With MACE-MPA-0 (machine-learned potential), we obtain for Cd3SbCl3 [Pm, No. 6] a volume per atom of 37.8 Å³/atom.

When NiB (Cmcm) is measured, the band gap is 0 eV (metallic, no gap). Calculations on CrB-type nickel monoboride with DFT-PBEsol yield a theoretical energy band gap of 0.00 eV.

With rSCAN, we obtain for Mo6AlGe [Pm-3, No. 200] (remark: doubtful: it includes the strain energy of another functional's geometry) a formation enthalpy of -0.23 eV/atom.

Calculations on LaLuS2F2 [C2/m, No. 12] with DFT-r2SCAN yield a m_e* of 0.47 m_0.

With DFT-HSE06, we obtain for Cu2ScGaS4 [I-4, No. 82] (remark: doubtful) a directional harmonic mean hole mass ⟨1/m_h*⟩⁻¹ of 1.311 m_0.

Calculations on GaAl3BP5 [R3m, No. 160] (ε_biax = -1% in the (0001) plane) with PET-OMat-S+D3(BJ) (machine-learned potential) yield a volume per atom of 18.2 Å³/atom.

Calculations on CuGaBr4 [I-4] with DFT-HSE06 (remark: doubtful: it includes the strain energy of another functional's geometry) yield a formation enthalpy of -0.89 eV/atom.

Calculations on In3Ga2Tl2P7 [R3m] with DFT-PBEsol yield a single-crystal elastic constant C44 of 29.32 GPa, a Poisson's ratio (Voigt–Reuss–Hill average) of 0.285, an aggregate compressional wave velocity V_P of 4.518 km s⁻¹, a v_t (polycrystal) of 2.479 km s⁻¹ and a θ_D^el of 284.0 K.